When triclinic Pd4Cu5Ge (space group P-1, No. 2) is calculated with r2SCAN, the formation energy is -0.21 eV/atom.
When strontium pyroantimonate weberite is calculated with r2SCAN, the formation energy is -2.33 eV/atom.
We ran r2SCAN on HgSnSe (space group C2/m) and found that its volume is 27.7 Å³/atom.
We ran r2SCAN on hexagonal Sc3Tc(11-22) surface (space group P63/mmc, No. 194) (remark: perhaps lowered by a distortion) and found that its surface energy is 1.19 J/m2.
When cubic Ti12Ni4CdAl8C4 (space group F-43m, No. 216) (no spin) is calculated with r2SCAN, the volume is 13.4 Å³/atom.
When orthorhombic CaRuO4 (space group Cmcm, No. 63) is calculated with r2SCAN, the formation energy is -1.71 eV/atom.
We ran r2SCAN on cubic Cu3WO6 (space group Pa-3, No. 205) and found that its density is 6.69 g/cm³, its energy above competing phases is 32 meV/atom and its cohesive energy is 5.03 eV/atom. As measured, Cu3WO6 (Pa-3) has a density of 6620 kg/m³.
When the (01-12) surface of Na6PdSn2 (space group R-3m) is calculated with r2SCAN, the work function is 2.64 eV.
When orthorhombic La3InO6 (space group Cmc21, No. 36) is calculated with r2SCAN (on a learned potential's structures, which DFT didn't relax again where its forces were small, with any size correction from that potential's own relaxations) (remark: here with no correction for the supercell's size), the migration barrier for interstitial H along the easiest path is 0.367 eV.
When the (331) surface of GdRhTe (space group F-43m) is calculated with r2SCAN+rVV10 (remark: may be polar), the surface energy is 1.31 J/m2.
When In4Se5S (space group P1) is calculated with r2SCAN, the formation energy is -0.69 eV/atom.
We ran r2SCAN with spin-orbit coupling on orthorhombic Mg2CdSe3 (space group Cmc21, No. 36) and found that its split-off energy of the valence edge in r2SCAN is 0.371 eV, its spin splitting at the valence edge in r2SCAN is 0.000 meV, its linear coefficient of the valence edge's spin splitting in r2SCAN is 0.07 eV Å, its share of Rashba's pattern in the valence edge's spins in r2SCAN is 79 % and its share of the valence edge's spins on one axis in r2SCAN is 91 %.
When monoclinic Ni2Te4Br (space group C2/m, No. 12) is calculated with r2SCAN+rVV10, the density is 7.01 g/cm³, the cohesive energy is 3.27 eV/atom and the states at Fermi level is 0.423 per eV per atom.
We ran r2SCAN on monoclinic CuPt2S4(001) surface (space group P2/m, No. 10) and found that its ionization potential is 5.30 eV.
When the (10-11) surface of Sc2AsS (space group P63/mmc) is calculated with r2SCAN, the work function is 4.08 eV.
We ran r2SCAN+rVV10 on monoclinic Ag16Zn8CrSn7Te8S24(112) surface (space group Cm, No. 8) (remark: may be polar) and found that its surface energy is 0.64 J/m2.
We ran r2SCAN on tetragonal Si2BP (space group I-42d, No. 122) and found that its volume is 15.2 Å³/atom.
We ran r2SCAN on Y7Al24TiO48 (space group C2) and found that its volume is 10.6 Å³/atom.
We ran r2SCAN on ScHf4N6 (space group C2/m) and found that its density is 10.27 g/cm³, its energy above competing phases is 25 meV/atom, its cohesive energy is 7.23 eV/atom and its states at Fermi level is 0.15 per eV per atom.
We ran the study of a defect (r2SCAN, along one configuration coordinate) on V on Y's site in Y3ScO6 (space group Ia-3) and found that its width of the defect's emission band at half its height, at 300 K is 0.67 eV and its defect's Huang-Rhys factor is 17.4.
When trigonal InSiSe3 (space group P-31m, No. 162) is calculated with rev-vdW-DF2, the volume is 25.1 Å³/atom.
We ran DD-RSH-CAM with spin-orbit coupling on monoclinic Ag2Ga2Te3Se (space group C2, No. 5) and found that its calculated band gap is 1.39 eV.
We ran r2SCAN on triclinic Li8NiTa7O24 (space group P1, No. 1) (remark: the magnetic order is undecided) and found that its largest atomic moment is 0.47 μB, its magnetisation is 0.03 T and its lead of parallel spins over the best other order is 0.0 meV per magnetic atom.
We ran r2SCAN on cubic Ni7Pt (space group Fm-3m, No. 225) and found that its density is 11.15 g/cm³, its energy above competing phases is 10 meV/atom, its cohesive energy is 4.82 eV/atom and its states at Fermi level is 1.11 per eV per atom.